compound	case	functional	remark	result
reaction Ir(cod)(Cp)* → Ir(cyclo[CCHCHCHCH])(cod)* + H* on Ir(211) precovered with 1.6 (Cp) per nm²	1.82 nm² cell, cod: 1,5-cyclooctadiene	harmonic transition-state theory on r²SCAN+rVV10//rev-vdW-DF2	the same calculation in rev-vdW-DF2 missed its lab check on clean surfaces' barriers; the barrier may be far too high, as the path may not begin at the reactant's lowest pose; any barrier to entering the layer is left out; may be too fast, as any rise to the separated fragments isn't counted	log10 of the unblocked reaction probability per gas-surface encounter at 300 °C (no blocking by the layer) 0.0
the reaction RuCp2* → Ru(Cp)* + (Cp)* on Ru(0001) precovered with 3.8 CO per nm²	1.59 nm² cell	harmonic transition-state theory on optB88-vdW//rev-vdW-DF2	the same calculation in rev-vdW-DF2 missed its lab check on clean surfaces' barriers; any barrier to entering the layer is left out; the saddle is mainly another motion than the bond's breaking; may be too fast, as any rise to the separated fragments isn't counted	log10 of the unblocked reaction probability per gas-surface encounter at 300 °C (no blocking by the layer) -2.6
reaction Si2Cl6* → 2 SiCl3* on Si-terminated CoSi2(111) precovered with 2.7 (EtCp) per nm²	supercell area of 1.49 nm²	harmonic transition-state theory on RPBE//rev-vdW-DF2	only an estimate, as no saddle converged; may be too fast, as any rise to the separated fragments isn't counted	log10 of the unblocked reaction probability per gas-surface encounter at 300 °C (no blocking by the layer) -27.0
the reaction RhCl(CO)2* → Rh(CO)2* + Cl* on Si-terminated MnP-type RhSi(011) (axes b < a < c) precovered with 12.6 H per nm²	1.58 nm² cell	harmonic transition-state theory on RPBE//rev-vdW-DF2	the layer rearranges into a higher form than its reference, and a lower one may exist; may be too fast, as any rise to the separated fragments isn't counted	log10 of the unblocked reaction probability per gas-surface encounter at 300 °C (no blocking by the layer) -2.7
reaction MoH2Cp2* → MoH2(cyclo[CCHCHCHCH])(Cp)* + H* on Mo(321) precovered with 1.8 (Cp) per nm²	supercell area of 1.67 nm²	harmonic transition-state theory on RPBE//rev-vdW-DF2	any barrier to entering the layer is left out; may be too fast, as any rise to the separated fragments isn't counted	log10 of the unblocked reaction probability per gas-surface encounter at 300 °C (no blocking by the layer) -8.2
reaction Rh(C2H4)2(Cp)* → Rh(C2H4)2* + (Cp)* on Rh(111) precovered with 5.1 O per nm²	supercell area of 1.57 nm²	harmonic transition-state theory on r²SCAN+rVV10//rev-vdW-DF2	the same calculation in rev-vdW-DF2 missed its lab check on clean surfaces' barriers; the energy of spin polarization is rev-vdW-DF2's; any barrier to entering the layer is left out; only an estimate, as no saddle converged; the slab's lower magnetic state isn't used; may be too fast, as any rise to the separated fragments isn't counted	log10 of the unblocked reaction probability per gas-surface encounter at 300 °C (no blocking by the layer) 0.0
the reaction SiHCl3* → SiHCl2* + Cl* on Si-terminated Mo3Si(110) precovered with 5.9 I per nm²	1.35 nm² cell	harmonic transition-state theory on RPBE//rev-vdW-DF2	the layer rearranges into a higher form than its reference, and a lower one may exist; only an estimate, as no saddle converged	log10 of the unblocked reaction probability per gas-surface encounter at 300 °C (no blocking by the layer) -35.2
reaction SiH3CH3* → CH3* + SiH3* on Si-terminated C54-TiSi2(111) precovered with 10.3 CH3 per nm²	supercell area of 1.36 nm²	harmonic transition-state theory on RPBE//rev-vdW-DF2	the layer has a lower arrangement that the search missed; the surface itself rearranges; counts from the reactant's rearranged layer; may include a further rebuilding of the surface; the barrier may be too low, as DFT didn't follow the whole path	log10 of the unblocked reaction probability per gas-surface encounter at 300 °C (no blocking by the layer) -32.8
dissociation of adsorbed WCl5 into adsorbed WCl4 and Cl on W-covered, Si-terminated tetragonal WSi2(112) (18.5 W nm⁻²)	supercell area of 1.24 nm²	harmonic transition-state theory on r²SCAN+rVV10//rev-vdW-DF2	the same calculation in rev-vdW-DF2 missed its lab check on clean surfaces' barriers; the layer is metastable; the saddle is mainly another motion than the bond's breaking; may be too fast, as any rise to the separated fragments isn't counted; further bonds break past the saddle	log₁₀ of the surface reaction probability per collision from the gas phase at 300 °C 0.0
RuO4* dissociation to RuO3* + O* on the Ru/Si termination of CsCl-type RuSi(110), Cl-precovered at 6.2 nm⁻²	supercell area of 0.97 nm²	harmonic transition-state theory on optB88-vdW//rev-vdW-DF2	the same calculation in rev-vdW-DF2 missed its lab check on clean surfaces' barriers; the saddle has no imaginary mode on a rigid slab; the surface itself rearranges; the layer rearranges into a higher form than its reference, and a lower one may exist; the search may have missed a lower arrangement of the layer; may be too fast, as any rise to the separated fragments isn't counted	log10 of the unblocked reaction probability per gas-surface encounter at 300 °C (no blocking by the layer) 0.0
the reaction SiH3CH3* → SiH2CH3* + H* on Si-terminated PtSi(011) (axes b < a < c) precovered with 15.8 Si per nm²	1.58 nm² cell	harmonic transition-state theory on RPBE//rev-vdW-DF2	the surface itself rearranges; the search may have missed a lower arrangement of the layer	log₁₀ of the surface reaction probability per collision from the gas phase at 300 °C -12.0
the reaction AlI3* → AlI2* + I* on Al-terminated γ-TiAl(110) precovered with 8.8 Cl per nm²	1.37 nm² cell	harmonic transition-state theory on optB88-vdW//rev-vdW-DF2	the same calculation in rev-vdW-DF2 missed its lab check on clean surfaces' barriers; the layer has a lower arrangement that the search missed; the surface itself rearranges; the layer rearranges into a higher form than its reference, and a lower one may exist; the search may have missed a lower arrangement of the layer; may include a further rebuilding of the surface; the layer is metastable; any barrier to entering the layer is left out; may be too fast, as any rise to the separated fragments isn't counted	log10 of the unblocked reaction probability per gas-surface encounter at 300 °C (no blocking by the layer) 0.0
elementary step SiH2I2* → SiHI2* + H* on the Co/Si-terminated CoSi(100) surface precovered by 3.2 Me-amd nm⁻²	1.56 nm² cell, Me-amd: N,N'-dimethylacetamidinate	harmonic transition-state theory on optB88-vdW//rev-vdW-DF2	the same calculation in rev-vdW-DF2 missed its lab check on clean surfaces' barriers; the layer has a lower arrangement that the search missed; the barrier may be too low, as DFT didn't follow the whole path; any barrier to entering the layer is left out	log10 of the unblocked reaction probability per gas-surface encounter at 300 °C (no blocking by the layer) -4.7
AlH(CH3)2(a) → AlH(CH3)(a) + CH3(a) on Al-terminated Al3Ta(110) with 8.6 adsorbed CH3O per nm²	supercell area of 1.4 nm²	harmonic transition-state theory on optB88-vdW//rev-vdW-DF2	the same calculation in rev-vdW-DF2 missed its lab check on clean surfaces' barriers; the layer has a lower arrangement that the search missed; the surface itself rearranges; the layer rearranges into a higher form than its reference, and a lower one may exist; only an estimate, as no saddle converged	log10 of the unblocked reaction probability per gas-surface encounter at 300 °C (no blocking by the layer) -11.8
reaction Cu(P(CH3)3)(acac)* → Cu(CH3C(O)CHC(CH2)O)(P(CH3)3)* + H* on Al-terminated θ-CuAl2(001) precovered with 1.6 acac per nm²	1.83 nm² cell, acac: acetylacetonate	harmonic transition-state theory on r²SCAN+rVV10//rev-vdW-DF2	the same calculation in rev-vdW-DF2 missed its lab check on clean surfaces' barriers; the surface itself rearranges; any barrier to entering the layer is left out; may be too fast, as any rise to the separated fragments isn't counted	log10 of the unblocked reaction probability per gas-surface encounter at 300 °C (no blocking by the layer) 0.0